When MgCu4P2 in P42/mnm (-2.4% biaxial strain in the (001) plane) is calculated with r²SCAN, the out-of-plane strain normal to (001) is 2.321 %.
When cubic FeV₃ in Pm3̄n, #223 (-2.25% isotropic strain within the (001) plane) is calculated with HSE06, the calculated band gap is 0.00 eV.
We ran N12 on BeOsPb in I4mm and found that its bulk modulus is 141 GPa.
We ran PET-OMat-S (machine-learned potential) on trigonal Al₂AuPt₃Y₂ in P3m1, #156 and found that its bulk modulus is 120 GPa.